Calculated properties

Sc3Al2InN6 [Cm]
functional: vdW-DF2
mixing energy relative to ScInN2 and ScAlN2 in the C2/m structure: 30.29 meV per atom